Relaxed structures from a DFT study of Ge substituting for Al at the (112)[1-10] symmetric tilt grain boundary in θ-CuAl2

They can include metastable forms and reference structures, such as a clean host or a free molecule. Learned potentials proposed many of the starting structures, and made any amorphous part.

A periodic cell (Al91Cu46Ge), relaxed in r2SCAN with the first 26 atoms held:
138
Lattice="8.4873 4.8752 0 0 9.7504 0 0 0 24.1337" pbc="T T T"
Cu 2.206 10.492 0.028
Al 5.259 6.214 0.235
Cu 5.397 8.657 0.212
Al 5.373 11.349 0.301
Al 1.018 3.475 0.866
Al 1.043 8.431 1.056
Cu 7.33 7.245 1.544
Cu 3.241 7.186 1.645
Cu 7.439 12.091 1.563
Cu 3.236 2.311 1.651
Al 3.938 4.649 1.85
Al 6.684 4.675 1.794
Al 3.839 9.618 1.832
Al 6.823 9.653 1.849
Cu 1.075 7.252 22.241
Cu 5.279 7.357 22.188
Al 4.603 9.841 22.171
Cu 5.276 12.266 22.185
Cu 1.073 2.346 22.286
Al 7.438 8.477 22.813
Al 7.352 13.242 23.09
Al 3.236 3.047 23.456
Al 3.141 7.976 23.458
Al 8.261 5.855 23.911
Al 8.46 10.733 23.936
Cu 2.489 5.522 24.067
Al 1.086 1.105 2.406
Al 1.128 5.88 2.387
Al 5.322 7.29 3.084
Al 5.342 12.122 3.072
Cu 7.452 6.035 3.741
Al 2.418 3.53 3.824
Cu 3.225 5.999 3.812
Al 2.435 8.403 3.817
Al 8.251 8.421 3.778
Cu 3.216 10.893 3.835
Cu 7.49 10.927 3.792
Al 8.253 13.325 3.761
Al 5.344 4.727 4.448
Al 5.348 9.61 4.454
Al 1.091 1.218 5.216
Al 1.112 6.085 5.214
Cu 7.465 4.83 5.836
Al 6.691 7.277 5.842
Cu 7.466 9.703 5.85
Al 4.003 2.377 5.894
Cu 3.219 4.798 5.904
Al 3.988 7.24 5.889
Cu 3.231 9.679 5.892
Al 6.696 12.149 5.854
Al 1.096 3.551 6.533
Al 1.099 8.431 6.495
Al 5.339 4.884 7.266
Al 5.357 9.777 7.3
Al 8.227 6.107 7.892
Cu 7.477 8.516 7.934
Al 8.276 11.001 7.892
Cu 7.463 13.365 7.931
Cu 3.207 3.609 8.007
Al 2.464 6.065 7.987
Cu 3.24 8.469 7.975
Al 2.48 10.93 7.955
Al 5.353 7.221 8.597
Al 5.339 12.113 8.634
Al 1.096 8.451 9.233
Al 1.07 3.854 9.328
Al 6.593 4.926 9.794
Al 6.817 9.891 9.871
Al 4.041 9.68 9.974
Cu 3.182 2.342 10.138
Al 3.794 4.787 10.148
Cu 3.213 7.267 10.134
Cu 7.394 7.356 10.134
Ge 1.043 1.201 10.344
Cu 7.421 12.302 10.256
Al 1.056 6.176 10.923
Al 5.365 6.64 11.405
Al 5.233 11.607 11.402
Al 0.271 8.92 11.812
Al 0.025 3.81 11.893
Cu 5.985 9.115 12.001
Cu 6.338 4.164 12.111
Cu 3.128 6.029 12.35
Al 3.238 8.465 12.292
Al 3.08 3.272 12.409
Al 7.46 11.152 12.913
Al 7.45 6.221 13.221
Cu 1.144 7.421 13.575
Cu 1.028 2.587 13.733
Cu 5.232 7.457 13.719
Cu 5.264 12.336 13.725
Al 1.639 5.008 13.914
Al 4.667 5.008 13.903
Al 1.81 10.005 13.88
Al 4.552 10.003 13.929
Al 7.347 8.793 14.48
Al 7.409 13.498 14.485
Al 3.152 7.35 15.137
Al 3.143 2.524 15.171
Cu 1.039 8.604 15.807
Al 0.231 1.322 15.871
Cu 0.997 3.74 15.901
Cu 5.265 3.747 15.914
Al 0.238 6.227 15.872
Al 6.04 6.236 15.9
Cu 5.253 8.638 15.892
Al 6.06 11.109 15.911
Al 3.14 5.049 16.548
Al 3.135 9.908 16.53
Al 7.365 8.554 17.309
Al 7.397 13.413 17.293
Al 1.778 7.366 17.936
Cu 1.016 9.795 17.92
Al 1.791 2.484 17.959
Cu 1.017 4.928 17.954
Cu 5.263 4.948 17.979
Al 4.485 7.387 17.972
Cu 5.253 9.831 17.984
Al 4.487 12.264 17.978
Al 7.388 6.199 18.593
Al 7.384 11.076 18.608
Al 3.141 4.862 19.381
Al 3.129 9.732 19.362
Cu 1.005 1.238 20.02
Al 0.203 3.619 20.005
Cu 1.007 6.122 20.023
Al 0.219 8.505 20.001
Al 6.042 3.686 20.059
Cu 5.265 6.155 20.056
Al 6.029 8.57 20.067
Cu 5.259 11.016 20.074
Al 3.128 2.507 20.694
Al 3.135 7.396 20.689
Al 7.385 5.936 21.382
Al 7.394 10.929 21.405
Al 1.727 4.749 21.916
Al 1.761 9.657 21.923
Al 4.542 4.928 22.078

A periodic cell (Al91Cu46Ge), relaxed in r2SCAN with the first 26 atoms held:
138
Lattice="8.4873 4.8752 0 0 9.7504 0 0 0 24.1337" pbc="T T T"
Cu 2.206 10.492 0.028
Al 5.259 6.214 0.235
Cu 5.397 8.657 0.212
Al 5.373 11.349 0.301
Al 1.018 3.475 0.866
Al 1.043 8.431 1.056
Cu 7.33 7.245 1.544
Cu 3.241 7.186 1.645
Cu 7.439 12.091 1.563
Cu 3.236 2.311 1.651
Al 3.938 4.649 1.85
Al 6.684 4.675 1.794
Al 3.839 9.618 1.832
Al 6.823 9.653 1.849
Cu 1.075 7.252 22.241
Cu 5.279 7.357 22.188
Al 4.603 9.841 22.171
Cu 5.276 12.266 22.185
Cu 1.073 2.346 22.286
Al 7.438 8.477 22.813
Al 7.352 13.242 23.09
Al 3.236 3.047 23.456
Al 3.141 7.976 23.458
Al 8.261 5.855 23.911
Al 8.46 10.733 23.936
Cu 2.489 5.522 24.067
Al 1.084 1.108 2.406
Al 1.127 5.881 2.393
Al 5.322 7.288 3.088
Al 5.344 12.121 3.075
Cu 7.45 6.032 3.742
Al 2.419 3.527 3.821
Cu 3.227 5.997 3.814
Al 2.437 8.399 3.823
Al 8.248 8.419 3.783
Cu 3.217 10.888 3.831
Cu 7.488 10.92 3.797
Al 8.253 13.319 3.767
Al 5.348 4.725 4.457
Al 5.347 9.605 4.464
Al 1.091 1.208 5.217
Al 1.111 6.078 5.22
Cu 7.469 4.827 5.842
Al 3.995 2.362 5.895
Cu 3.224 4.793 5.9
Al 3.99 7.237 5.893
Al 6.706 7.26 5.86
Cu 3.225 9.679 5.898
Cu 7.465 9.698 5.864
Al 6.701 12.146 5.864
Al 1.093 3.549 6.523
Al 1.099 8.423 6.511
Al 5.351 4.881 7.284
Al 5.345 9.758 7.3
Al 8.258 6.104 7.931
Cu 7.472 8.488 7.942
Al 8.278 10.992 7.919
Cu 7.477 13.37 7.944
Cu 3.218 3.594 7.986
Al 2.451 6.048 7.982
Cu 3.222 8.46 7.976
Al 2.44 10.93 7.976
Al 5.345 7.209 8.611
Al 5.356 12.105 8.618
Al 1.082 3.655 9.316
Al 1.1 8.673 9.289
Al 6.752 9.857 9.83
Al 6.713 4.934 9.851
Al 3.946 9.679 9.999
Cu 3.213 2.338 10.106
Al 3.873 4.768 10.069
Cu 3.201 7.253 10.115
Cu 7.39 7.338 10.171
Cu 7.425 12.252 10.229
Al 1.05 6.094 10.69
Al 1.134 1.368 11.009
Al 5.333 6.602 11.402
Al 5.247 11.565 11.385
Al 0.296 8.734 11.828
Al 8.478 8.739 11.846
Cu 5.959 9.075 11.973
Cu 6.366 4.075 12.107
Cu 3.073 5.911 12.231
Al 3.244 8.379 12.308
Al 3.103 3.255 12.355
Al 7.493 11.158 12.891
Al 7.448 6.178 13.107
Cu 1.034 2.529 13.616
Cu 1.208 7.387 13.644
Cu 5.232 7.433 13.728
Cu 5.261 12.312 13.708
Al 1.567 4.964 13.827
Al 4.701 4.995 13.825
Al 1.815 9.972 13.835
Al 4.562 9.993 13.891
Al 7.343 8.745 14.448
Al 7.42 13.501 14.479
Al 3.14 2.53 15.127
Ge 3.177 7.31 15.31
Al 0.271 1.308 15.827
Cu 1.005 3.727 15.843
Cu 1.046 8.593 15.815
Cu 5.257 3.761 15.883
Al 0.192 6.196 15.85
Al 6.1 6.21 15.89
Cu 5.259 8.63 15.887
Al 6.033 11.105 15.89
Al 3.136 5.016 16.531
Al 3.142 9.934 16.53
Al 7.378 8.551 17.287
Al 7.388 13.425 17.288
Al 1.784 2.487 17.934
Cu 1.022 4.935 17.923
Cu 1.018 9.798 17.915
Cu 5.254 4.959 17.963
Al 1.762 7.371 17.972
Al 4.508 7.401 18.004
Cu 5.259 9.834 17.979
Al 4.486 12.27 17.967
Al 7.391 6.203 18.588
Al 7.383 11.075 18.597
Al 3.137 4.862 19.368
Al 3.132 9.732 19.355
Cu 1.011 1.244 20.014
Al 0.208 3.622 19.988
Cu 0.999 6.115 20.021
Al 0.212 8.509 20.006
Al 6.036 3.689 20.051
Cu 5.269 6.152 20.058
Al 6.037 8.575 20.073
Cu 5.257 11.022 20.07
Al 3.128 2.51 20.691
Al 3.133 7.394 20.689
Al 7.389 5.944 21.377
Al 7.392 10.928 21.403
Al 1.725 4.748 21.914
Al 1.757 9.659 21.922
Al 4.544 4.928 22.081

A periodic cell (Al91Cu46Ge), relaxed in r2SCAN with the first 26 atoms held:
138
Lattice="8.4873 4.8752 0 0 9.7504 0 0 0 24.1337" pbc="T T T"
Cu 2.206 10.492 0.028
Al 5.259 6.214 0.235
Cu 5.397 8.657 0.212
Al 5.373 11.349 0.301
Al 1.018 3.475 0.866
Al 1.043 8.431 1.056
Cu 7.33 7.245 1.544
Cu 3.241 7.186 1.645
Cu 7.439 12.091 1.563
Cu 3.236 2.311 1.651
Al 3.938 4.649 1.85
Al 6.684 4.675 1.794
Al 3.839 9.618 1.832
Al 6.823 9.653 1.849
Cu 1.075 7.252 22.241
Cu 5.279 7.357 22.188
Al 4.603 9.841 22.171
Cu 5.276 12.266 22.185
Cu 1.073 2.346 22.286
Al 7.438 8.477 22.813
Al 7.352 13.242 23.09
Al 3.236 3.047 23.456
Al 3.141 7.976 23.458
Al 8.261 5.855 23.911
Al 8.46 10.733 23.936
Cu 2.489 5.522 24.067
Al 1.09 1.11 2.407
Al 1.126 5.883 2.394
Al 5.322 7.293 3.085
Al 5.345 12.133 3.076
Cu 7.459 6.036 3.735
Al 2.425 3.539 3.832
Cu 3.219 6 3.809
Al 2.432 8.411 3.82
Al 8.258 8.43 3.777
Cu 3.224 10.899 3.836
Cu 7.485 10.931 3.799
Al 8.252 13.33 3.774
Al 5.348 4.744 4.468
Al 5.349 9.613 4.47
Al 1.099 1.228 5.221
Al 1.109 6.098 5.228
Al 6.723 7.286 5.82
Al 3.996 2.386 5.907
Cu 3.235 4.824 5.919
Cu 7.467 4.853 5.854
Al 3.982 7.262 5.857
Cu 3.232 9.694 5.905
Cu 7.466 9.713 5.868
Al 6.7 12.166 5.871
Al 1.105 3.576 6.536
Al 1.099 8.448 6.524
Al 5.36 4.926 7.302
Al 5.351 9.798 7.314
Al 8.318 6.116 7.922
Cu 7.475 8.504 7.948
Al 8.251 11.018 7.926
Cu 3.236 3.637 8.016
Al 2.403 6.061 7.994
Cu 3.237 8.472 7.984
Al 2.478 10.951 7.992
Cu 7.472 13.41 7.961
Ge 5.361 7.184 8.571
Al 5.359 12.148 8.645
Al 1.085 3.706 9.34
Al 1.116 8.671 9.306
Al 6.822 4.954 9.925
Al 6.772 9.896 9.866
Al 3.945 9.722 10.022
Cu 3.203 2.363 10.133
Al 3.853 4.772 10.143
Cu 3.204 7.262 10.119
Cu 7.42 7.371 10.164
Cu 7.433 12.27 10.236
Al 1.058 6.136 10.784
Al 1.128 1.389 11.028
Al 5.355 6.646 11.38
Al 5.249 11.605 11.405
Al 0.265 8.766 11.847
Al 8.485 8.759 11.876
Cu 5.962 9.119 11.998
Cu 6.326 4.106 12.146
Cu 3.107 5.98 12.3
Al 3.243 8.419 12.301
Al 3.106 3.271 12.388
Al 7.465 11.152 12.937
Al 7.436 6.186 13.142
Cu 1.036 2.531 13.63
Cu 1.167 7.377 13.614
Cu 5.246 7.436 13.709
Cu 5.244 12.315 13.739
Al 1.644 4.971 13.902
Al 4.649 5.006 13.914
Al 1.81 9.953 13.866
Al 4.546 9.979 13.932
Al 7.347 8.745 14.466
Al 7.403 13.504 14.498
Al 3.134 2.501 15.155
Al 3.171 7.327 15.16
Al 0.232 1.295 15.839
Cu 1.04 8.582 15.812
Cu 0.991 3.698 15.863
Cu 5.264 3.731 15.917
Al 0.239 6.198 15.853
Al 6.044 6.22 15.905
Cu 5.256 8.622 15.891
Al 6.065 11.092 15.905
Al 3.135 5.012 16.536
Al 3.138 9.89 16.534
Al 7.37 8.531 17.296
Al 7.393 13.401 17.298
Al 1.781 2.465 17.937
Cu 1.017 4.908 17.935
Al 1.779 7.345 17.933
Cu 1.014 9.78 17.914
Cu 5.256 4.934 17.981
Al 4.491 7.378 17.972
Cu 5.257 9.82 17.982
Al 4.483 12.25 17.979
Al 7.385 6.185 18.593
Al 7.387 11.057 18.601
Al 3.136 4.849 19.375
Al 3.131 9.726 19.361
Cu 1.006 1.23 20.014
Al 0.205 3.609 19.994
Cu 1.006 6.11 20.015
Al 0.22 8.495 19.999
Al 6.042 3.68 20.059
Cu 5.261 6.149 20.056
Al 6.032 8.563 20.068
Cu 5.261 11.01 20.074
Al 3.127 2.499 20.692
Al 3.131 7.39 20.686
Al 7.386 5.94 21.378
Al 7.397 10.925 21.403
Al 1.724 4.747 21.913
Al 1.756 9.655 21.924
Al 4.542 4.927 22.079

A periodic cell (Al91Cu46Ge), relaxed in r2SCAN with the first 26 atoms held:
138
Lattice="8.4873 4.8752 0 0 9.7504 0 0 0 24.1337" pbc="T T T"
Cu 2.206 10.492 0.028
Al 5.259 6.214 0.235
Cu 5.397 8.657 0.212
Al 5.373 11.349 0.301
Al 1.018 3.475 0.866
Al 1.043 8.431 1.056
Cu 7.33 7.245 1.544
Cu 3.241 7.186 1.645
Cu 7.439 12.091 1.563
Cu 3.236 2.311 1.651
Al 3.938 4.649 1.85
Al 6.684 4.675 1.794
Al 3.839 9.618 1.832
Al 6.823 9.653 1.849
Cu 1.075 7.252 22.241
Cu 5.279 7.357 22.188
Al 4.603 9.841 22.171
Cu 5.276 12.266 22.185
Cu 1.073 2.346 22.286
Al 7.438 8.477 22.813
Al 7.352 13.242 23.09
Al 3.236 3.047 23.456
Al 3.141 7.976 23.458
Al 8.261 5.855 23.911
Al 8.46 10.733 23.936
Cu 2.489 5.522 24.067
Al 1.09 1.109 2.408
Al 1.132 5.881 2.396
Al 5.324 7.292 3.088
Al 5.348 12.128 3.075
Cu 7.455 6.04 3.741
Al 2.426 3.536 3.828
Cu 3.235 6.004 3.817
Al 2.443 8.405 3.828
Al 8.254 8.428 3.785
Cu 3.227 10.895 3.835
Cu 7.493 10.928 3.797
Al 8.258 13.328 3.768
Al 5.356 4.732 4.463
Al 5.357 9.611 4.463
Al 1.1 1.223 5.216
Al 1.12 6.098 5.224
Cu 7.479 4.845 5.844
Al 4.01 2.381 5.899
Cu 3.237 4.812 5.91
Al 4.004 7.251 5.9
Al 6.716 7.281 5.865
Cu 3.232 9.692 5.903
Cu 7.479 9.719 5.87
Al 6.717 12.164 5.87
Al 1.113 3.567 6.522
Al 1.106 8.438 6.522
Al 5.371 4.923 7.296
Al 5.35 9.779 7.286
Al 8.281 6.138 7.922
Al 8.295 11.018 7.939
Cu 3.249 3.624 8.001
Al 2.465 6.066 8.002
Cu 3.227 8.48 7.984
Cu 7.499 8.518 7.95
Al 2.453 10.957 7.979
Cu 7.488 13.405 7.952
Al 5.367 7.252 8.628
Al 5.36 12.135 8.611
Al 1.113 3.682 9.31
Al 1.104 8.702 9.313
Al 6.662 9.892 9.774
Al 6.772 4.994 9.873
Al 3.906 9.707 10.02
Cu 3.214 2.369 10.122
Al 3.912 4.795 10.099
Cu 3.221 7.268 10.12
Cu 7.423 7.408 10.195
Cu 7.41 12.269 10.213
Al 1.062 6.196 10.776
Al 1.142 1.387 11.031
Al 5.356 6.665 11.397
Al 5.259 11.57 11.395
Ge 0.059 4.012 11.823
Al 0.205 8.776 11.848
Cu 6.024 9.124 11.998
Cu 6.255 4.132 12.088
Cu 3.113 5.977 12.277
Al 3.214 8.419 12.302
Al 3.162 3.286 12.371
Al 7.451 11.168 12.984
Al 7.421 6.172 13.175
Cu 1.032 2.566 13.578
Cu 1.154 7.379 13.603
Cu 5.247 7.46 13.709
Cu 5.244 12.324 13.729
Al 1.789 9.973 13.847
Al 4.665 5.027 13.913
Al 4.549 9.985 13.909
Al 1.74 4.995 13.96
Al 7.339 8.742 14.473
Al 7.385 13.516 14.489
Al 3.124 2.513 15.133
Al 3.159 7.346 15.161
Al 0.224 1.309 15.836
Cu 0.978 3.7 15.848
Al 0.221 6.202 15.84
Cu 1.025 8.597 15.801
Cu 5.253 3.737 15.912
Al 6.041 6.232 15.909
Cu 5.235 8.633 15.89
Al 6.049 11.099 15.898
Al 3.127 5.02 16.539
Al 3.122 9.911 16.524
Al 7.359 8.537 17.294
Al 7.383 13.407 17.294
Al 1.774 2.471 17.928
Cu 1.006 4.914 17.926
Al 1.764 7.351 17.927
Cu 1.006 9.784 17.912
Cu 5.248 4.942 17.976
Al 4.475 7.385 17.973
Cu 5.247 9.825 17.98
Al 4.473 12.255 17.976
Al 7.378 6.191 18.593
Al 7.379 11.063 18.598
Al 3.127 4.85 19.373
Al 3.122 9.729 19.355
Cu 1.001 1.234 20.012
Al 0.202 3.612 19.991
Cu 1 6.112 20.013
Al 0.214 8.498 19.999
Al 6.035 3.683 20.054
Cu 5.254 6.151 20.054
Al 6.027 8.566 20.065
Cu 5.254 11.013 20.071
Al 3.124 2.502 20.69
Al 3.127 7.39 20.685
Al 7.382 5.941 21.378
Al 7.393 10.926 21.401
Al 1.725 4.748 21.911
Al 1.757 9.656 21.92
Al 4.541 4.928 22.08

A periodic cell (Al91Cu46Ge), relaxed in r2SCAN with the first 26 atoms held:
138
Lattice="8.4873 4.8752 0 0 9.7504 0 0 0 24.1337" pbc="T T T"
Cu 2.206 10.492 0.028
Al 5.259 6.214 0.235
Cu 5.397 8.657 0.212
Al 5.373 11.349 0.301
Al 1.018 3.475 0.866
Al 1.043 8.431 1.056
Cu 7.33 7.245 1.544
Cu 3.241 7.186 1.645
Cu 7.439 12.091 1.563
Cu 3.236 2.311 1.651
Al 3.938 4.649 1.85
Al 6.684 4.675 1.794
Al 3.839 9.618 1.832
Al 6.823 9.653 1.849
Cu 1.075 7.252 22.241
Cu 5.279 7.357 22.188
Al 4.603 9.841 22.171
Cu 5.276 12.266 22.185
Cu 1.073 2.346 22.286
Al 7.438 8.477 22.813
Al 7.352 13.242 23.09
Al 3.236 3.047 23.456
Al 3.141 7.976 23.458
Al 8.261 5.855 23.911
Al 8.46 10.733 23.936
Cu 2.489 5.522 24.067
Al 1.087 1.11 2.405
Al 1.131 5.877 2.39
Al 5.321 7.298 3.082
Al 5.346 12.128 3.074
Cu 7.451 6.046 3.735
Al 2.42 3.538 3.822
Cu 3.228 6.007 3.814
Al 2.44 8.409 3.826
Al 8.252 8.43 3.783
Cu 3.222 10.898 3.831
Cu 7.492 10.931 3.793
Al 8.257 13.332 3.76
Al 5.346 4.739 4.448
Al 5.351 9.613 4.463
Al 1.097 1.235 5.211
Al 1.114 6.099 5.217
Cu 7.472 4.857 5.827
Al 6.694 12.169 5.844
Al 3.995 2.384 5.897
Cu 3.22 4.811 5.902
Al 3.995 7.254 5.894
Al 6.707 7.288 5.858
Cu 3.234 9.698 5.897
Cu 7.469 9.718 5.861
Al 1.095 3.567 6.531
Al 1.109 8.454 6.504
Al 5.346 4.923 7.261
Al 5.356 9.783 7.305
Al 8.27 6.144 7.917
Al 8.284 11.034 7.883
Cu 7.478 13.415 7.901
Cu 3.219 3.619 7.993
Al 2.453 6.074 7.982
Cu 3.23 8.493 7.978
Cu 7.479 8.517 7.953
Al 2.458 10.957 7.973
Al 5.356 7.249 8.623
Al 5.349 12.133 8.606
Al 1.083 3.65 9.336
Al 1.098 8.757 9.292
Al 6.68 4.984 9.796
Al 6.823 9.908 9.84
Al 3.955 9.721 10.009
Cu 3.232 2.35 10.117
Al 3.837 4.777 10.083
Cu 3.205 7.28 10.1
Cu 7.413 12.333 10.127
Cu 7.399 7.372 10.22
Al 1.013 6.166 10.611
Al 1.153 1.394 11.05
Al 5.279 6.589 11.392
Al 5.357 11.57 11.409
Al 0.192 8.75 11.815
Cu 5.808 9.029 11.836
Al 8.468 8.868 11.906
Cu 6.226 4.18 12.048
Cu 2.986 5.924 12.222
Al 3.179 8.372 12.305
Al 3.134 3.244 12.362
Al 7.449 6.247 12.97
Ge 7.438 10.984 13.516
Cu 1.043 2.554 13.621
Cu 1.127 7.353 13.612
Cu 5.238 7.454 13.704
Cu 5.258 12.314 13.717
Al 1.752 9.941 13.842
Al 4.631 5.025 13.881
Al 4.498 9.96 13.906
Al 1.764 4.951 14.009
Al 7.365 8.557 14.547
Al 7.386 13.636 14.452
Al 3.146 2.494 15.151
Al 3.147 7.339 15.166
Al 0.225 1.29 15.847
Cu 1.019 8.591 15.813
Cu 0.999 3.671 15.9
Cu 5.268 3.733 15.896
Al 0.276 6.197 15.937
Al 6.026 6.216 15.895
Cu 5.238 8.624 15.889
Al 6.032 11.087 15.933
Al 3.123 9.89 16.536
Al 3.142 5.008 16.55
Al 7.364 8.525 17.321
Al 7.386 13.397 17.284
Cu 1.007 9.777 17.924
Al 1.784 2.451 17.955
Cu 1.025 4.899 17.959
Cu 5.255 4.93 17.975
Al 1.793 7.358 17.954
Al 4.49 7.376 17.971
Cu 5.252 9.815 17.986
Al 4.473 12.255 17.982
Al 7.381 6.18 18.597
Al 7.387 11.063 18.607
Al 3.141 4.848 19.389
Al 3.128 9.729 19.366
Cu 1 1.23 20.022
Al 0.202 3.607 20.009
Cu 1.005 6.112 20.022
Al 0.217 8.494 20.006
Al 6.039 3.679 20.056
Cu 5.261 6.149 20.054
Al 6.029 8.564 20.073
Cu 5.262 11.012 20.071
Al 3.127 2.495 20.695
Al 3.133 7.39 20.689
Al 7.38 5.936 21.384
Al 7.395 10.925 21.406
Al 1.727 4.746 21.916
Al 1.759 9.655 21.924
Al 4.541 4.927 22.079

A periodic cell (Al91Cu46Ge), relaxed in r2SCAN with the first 26 atoms held:
138
Lattice="8.4873 4.8752 0 0 9.7504 0 0 0 24.1337" pbc="T T T"
Cu 2.206 10.492 0.028
Al 5.259 6.214 0.235
Cu 5.397 8.657 0.212
Al 5.373 11.349 0.301
Al 1.018 3.475 0.866
Al 1.043 8.431 1.056
Cu 7.33 7.245 1.544
Cu 3.241 7.186 1.645
Cu 7.439 12.091 1.563
Cu 3.236 2.311 1.651
Al 3.938 4.649 1.85
Al 6.684 4.675 1.794
Al 3.839 9.618 1.832
Al 6.823 9.653 1.849
Cu 1.075 7.252 22.241
Cu 5.279 7.357 22.188
Al 4.603 9.841 22.171
Cu 5.276 12.266 22.185
Cu 1.073 2.346 22.286
Al 7.438 8.477 22.813
Al 7.352 13.242 23.09
Al 3.236 3.047 23.456
Al 3.141 7.976 23.458
Al 8.261 5.855 23.911
Al 8.46 10.733 23.936
Cu 2.489 5.522 24.067
Al 1.09 1.108 2.407
Al 1.131 5.881 2.395
Al 5.324 7.294 3.088
Al 5.348 12.125 3.075
Cu 7.456 6.039 3.74
Al 2.427 3.533 3.827
Cu 3.233 6.002 3.814
Al 2.444 8.405 3.828
Al 8.255 8.426 3.783
Cu 3.226 10.894 3.833
Cu 7.494 10.927 3.798
Al 8.259 13.327 3.766
Al 5.356 4.731 4.459
Al 5.358 9.612 4.466
Al 1.101 1.222 5.217
Al 1.121 6.091 5.225
Cu 7.482 4.84 5.842
Al 4.01 2.377 5.895
Cu 3.237 4.809 5.905
Al 4.005 7.249 5.894
Al 6.719 7.275 5.863
Cu 3.239 9.691 5.902
Cu 7.478 9.711 5.866
Al 6.712 12.158 5.867
Al 1.11 3.566 6.529
Al 1.115 8.436 6.516
Al 5.37 4.903 7.288
Al 5.362 9.775 7.304
Al 8.28 6.123 7.926
Cu 7.493 8.511 7.948
Al 8.287 11.008 7.928
Cu 7.496 13.393 7.942
Cu 3.239 3.615 7.992
Al 2.466 6.064 7.988
Cu 3.242 8.477 7.982
Al 2.46 10.948 7.979
Al 5.372 7.232 8.616
Al 5.374 12.127 8.606
Al 1.106 3.697 9.329
Al 1.122 8.686 9.295
Al 6.755 9.863 9.849
Al 6.744 4.959 9.86
Al 3.954 9.705 10.011
Cu 3.224 2.367 10.109
Al 3.909 4.792 10.086
Cu 3.232 7.263 10.112
Cu 7.442 7.358 10.162
Cu 7.449 12.269 10.206
Al 1.086 6.133 10.736
Al 1.157 1.389 11.022
Al 5.376 6.668 11.387
Al 5.274 11.617 11.352
Al 0.28 8.771 11.823
Al 0.028 3.891 11.864
Cu 6.34 4.105 12.117
Cu 6.002 9.173 12.058
Cu 3.13 5.971 12.279
Al 3.254 8.416 12.293
Al 3.115 3.292 12.355
Al 7.536 11.188 12.867
Al 7.459 6.188 13.126
Cu 1.062 2.541 13.628
Cu 1.208 7.406 13.614
Cu 5.261 7.423 13.711
Cu 5.251 12.287 13.702
Al 1.671 4.986 13.905
Al 4.668 4.99 13.894
Al 1.778 9.961 13.87
Ge 4.439 9.993 13.962
Al 7.381 8.749 14.455
Al 7.406 13.489 14.485
Al 3.121 2.541 15.17
Al 3.166 7.289 15.199
Al 0.23 1.313 15.845
Al 0.246 6.207 15.846
Cu 1.041 8.593 15.815
Cu 0.989 3.714 15.865
Cu 5.269 3.718 15.896
Al 6.046 6.219 15.894
Cu 5.245 8.629 15.868
Al 6.078 11.089 15.902
Al 3.132 4.995 16.551
Al 3.118 9.908 16.559
Al 7.362 8.542 17.284
Al 7.388 13.406 17.293
Al 1.778 2.478 17.946
Cu 1.006 4.919 17.939
Al 1.774 7.353 17.94
Cu 1 9.789 17.921
Cu 5.253 4.936 17.968
Al 4.484 7.383 17.965
Cu 5.249 9.823 17.971
Al 4.477 12.248 17.964
Al 7.374 6.198 18.588
Al 7.38 11.064 18.602
Al 3.131 4.853 19.377
Al 3.125 9.73 19.368
Cu 1 1.236 20.017
Al 0.2 3.615 19.997
Cu 1 6.116 20.018
Al 0.212 8.5 20.005
Al 6.034 3.683 20.053
Cu 5.256 6.149 20.052
Al 6.024 8.566 20.061
Cu 5.255 11.014 20.068
Al 3.124 2.503 20.692
Al 3.13 7.389 20.687
Al 7.38 5.936 21.378
Al 7.391 10.927 21.402
Al 1.724 4.748 21.912
Al 1.752 9.656 21.926
Al 4.542 4.928 22.08
